Simulation summary

Ga1 I4 Li3 (I4/mmm) by DFT (r2SCAN) => computed band gap 1.94 eV